| compound | symmetry | case | theory | remark | A(¹⁹⁷Au) principal value (smallest in magnitude) [MHz] | intermediate-magnitude principal value of the ¹⁹⁷Au hyperfine tensor [MHz] | principal component of the ¹⁹⁷Au HFC tensor with the largest absolute value [MHz] | core-polarization part of the isotropic ¹⁹⁷Au hyperfine coupling [MHz] |
|---|---|---|---|---|---|---|---|---|
| β-Si3N4 | P63/m | Au interstitial defect, charge 0, spin 1/2, about C3h symmetry, nucleus: Au with 9 N at 2.54 to 2.88 Å and 3 Si at 2.70 Å, part of the defect and with the most spin | DFT-HSE06 | transition-metal guests' couplings missed their lab check | 2561 | 2561 | 2564 | 13.2 |
| Si | - | Au interstitial defect, charge 0, spin 1/2, about Td symmetry, nucleus: Au with 10 Si at 2.49 to 2.79 Å, part of the defect and with the most spin | DFT-HSE06 | transition-metal guests' couplings missed their lab check; this charge is never the stable one; probably depends on the cell's size | 810 | 810 | 810 | 4.16 |
| wurtzite ZnO | P63mc | Au on Zn's site, charge +2, spin 1/2, about Cs symmetry, nucleus: Au with 5 O at 2.01 to 2.31 Å, part of the defect, 2.31 Å from the atom with the most spin | DFT-HSE06 | transition-metal guests' couplings missed their lab check; the orbital term is left out, and may be large | -2.38 | -31.1 | -38.8 | -33.9 |